DFT results

According to r2SCAN+rVV10, the 180° domain wall on the (10-10) plane in wurtzite GaN (the zigzag inversion boundary IDB*, at +1% biaxial strain across the polar axis) has a mean bond length of Ga (inside a domain) of 1.954 Å, a mean bond length of Ga (at the wall) of 1.949 Å and a mean bond length of Ga (at the moving wall's transition state) of 1.941 Å.
At the optB88-vdW//r2SCAN+rVV10 level, the reaction O-H* + Ta(NtBu)(NMe2)3 → O-Ta(NtBu)(NMe2)2* + HNMe2 (Ta(NtBu)(NMe2)3 = (tert-butylimido)tris(dimethylamido)tantalum) on a-SiO₂ with a surface OH coverage of 4.1 per nm² (1.45 nm² cell) (remark: r2SCAN+rVV10 missed its lab check on barriers; a lower path may exist; one patch of a glass that a learned potential made; the saddle may be that of another motion; the slab has a lower form) shows an activation barrier (from the adsorbed state) of 0.12 eV and a transition-state energy (relative to the separated reactants) of -1.59 eV.
At the transition-state theory on rev-vdW-DF2//r2SCAN+rVV10 level, tricarbonyl(2,3-dimethylbutadiene)ruthenium adsorbed on a full inhibitor layer of pyridine (bound by pyridine → C5H4N* + ½ H2; 4.7 per nm²), less one molecule per cell, on bare copper(111) (1.48 nm² cell, gas at 10 Pa) (remark: not checked against measurements; with estimated vibrations) shows a log10 of the equilibrium fractional coverage by the intact molecule, ignoring reactions (250 °C) of -8.0.
According to HISS, a substitutional fluorine impurity (F_O) in amorphous In-Ga-Zn-O of composition In:Ga:Zn = 1:2:1 (at an O site originally bonded to Ga at 1.84 Å, Zn at 1.92 Å, In at 2.10 Å) (remark: a learned potential made the glass; not checked against measurements; one site in one model) has a transition level below conduction band (+1/-1) of -0.21 eV.